HfBa<sub>2</sub>S<sub>4</sub> (space group I4/mmm, No. 139) (-1.5% isotropic strain within the (001) plane) was studied in HLE16 (remark: doubtful), where its mean electronic dielectric constant ε<sub>∞</sub> equals 5.825 and its mean long-wavelength refractive index equals 2.414.
Sn<sub>2</sub>ZrS<sub>5</sub>Se (space group P3m1, No. 156) was studied in rVV10, where its mean atomic volume equals 24.0 Å³/atom.
AlGa<sub>4</sub>InSb<sub>6</sub> (space group P3m1, No. 156) was studied in PBEsol, where its elastic stiffness coefficient c<sub>44</sub> equals 24.57 GPa, its Poisson's ratio from the Hill-averaged bulk and shear moduli equals 0.269, its empirical Vickers hardness estimate equals 4.093 GPa, its polycrystalline P-wave velocity equals 3.994 km s⁻¹, its S-wave velocity of the polycrystalline material equals 2.247 km s⁻¹ and its Debye temperature Θ<sub>D</sub> from the average sound velocity equals 240.4 K.
Bi2Sb4O8S (space group P-1) was studied in r2SCAN (remark: without LO-TO splitting), where its top zone-centre optical mode equals 706 cm⁻¹.